Calculated properties

amorphous Al2O3 with 7.2 F/nm², ligand transfer F* + GaCl3 → Cl* + GaFCl2, which hands Cl to a top Al atom (originally bonded to 2 O and 2 F), 1.11 nm² slab cell by ωB97M-V//r2SCAN+rVV10 (remark: not checked against measurements; one patch of a glass that a learned potential made; the surface is metastable, as it has a lower form) => adsorption energy before reaction (negative if bound) -1.52 eV, reaction energy (from the separated reactants to the separated products) 0.57 eV, reaction energy (from the separated reactants to the adsorbed products, before desorption) -0.49 eV, desorption energy of the gaseous product 1.06 eV
Cr at the fcc Cu Σ5 (310)[001] symmetric tilt GB, replacing the least crowded copper atom, one solute atom for every 0.81 nm² by DFT-r2SCAN (remark: this method missed its lab check) => segregation energy from a substitutional site in bulk Cu (negative if bound) -0.65 eV